Simulation summary

Compound	Case	Functional	Remark	Isotropic ²⁷Al hyperfine coupling a [MHz]	Axial ²⁷Al hyperfine coupling b (A∥ = a + 2b) [MHz]
alpha-Al2O3	rhenium substituting for aluminum (Re_Al), charge -1, spin 1/2, about C1 symmetry, nucleus: Al with 6 O at 1.81 to 1.98 Å, 3.47 Å from the atom with the most spin	DD-PBE0 on HSE06 geometries	the isotropic part lacks core polarization	10.8	0.93
AlN	silicon–hafnium defect pair (Si_Al–Hf_Al), charge -1, spin 1/2, about Cs symmetry, nucleus: Al with 4 N at 1.86 to 1.89 Å, 3.36 Å from the atom with the most spin, mean of 2 alike	DD-PBE0 on HSE06 geometries	the isotropic part lacks core polarization	25.3	1.42